Simulation summary

Na₂LiFeH₆ [P-3m1, trigonal] (uud spin arrangement) was studied in LDA (remark: doubtful: the smearing may have much effect on the result), where its energy relative to the parallel start equals 0.917 meV per Fe atom.